First-principles data

When a (110)-oriented surface of zinc blende gallium phosphide (F$\bar{4}$3m) (t$_{film}$ = 9.6 Å) is calculated with HSE06@PBE, the valence band maximum below the vacuum level is 5.76 eV. Experimentally, it has an ionisation energy of 5.98 eV (single crystal, (110) face, 1x1 surface).
We ran vdW-DF-cx on the (010) surface of Ta2O5 (Cmmm) (13.0 Å film) and found that its specific surface energy is 0.93 J/m2.
We ran HSE06 on the neutral O vacancy (site 4 of 5) in Pb$_2$TiSnO$_6$ (Amm2) (periodic cell with 30 atoms) and found that its calculated largest gap near E$_F$ is 2.527 eV and its calculated HOMO-LUMO gap is 2.527 eV.
When a substitutional F impurity at the O site in cristobalite-type germanium dioxide (P4$_1$2$_1$2) (substitution level 1/16) is calculated with RPBE, the total spin magnetic moment of the cell is 1 Bohr magnetons and the largest on-site spin moment is 0.341 Bohr magnetons.
We ran rev-vdW-DF2 on a 2D slab of CdCl2-type cobalt chloride (R$\bar{3}$m) (4-layer stack) and found that its magnetization M is 1.00 μ_B/atom.
We ran PBE on a (110)-oriented surface of β-tin silicon (I4$_1$/amd) (t$_{film}$ = 6.8 Å) (remark: doubtful: the k-mesh, or the interpolation on it, may be too coarse) and found that its N(E) within ~0.2 eV of E$_F$ is 0.445 states/eV per atom.
We ran r2SCAN on a (11$\bar{2}$0)-oriented surface of Ta$_2$BP (R$\bar{3}$m) (t$_{film}$ = 5.0 Å) and found that its specific surface energy is 2.58 J/m2.
When a (11$\bar{2}$0)-oriented surface of NiCu$_2$Al (R$\bar{3}$m) (t$_{film}$ = 3.9 Å) is calculated with r2SCAN, the N(E) within ~0.2 eV of E$_F$ is 0.783 states/eV per atom.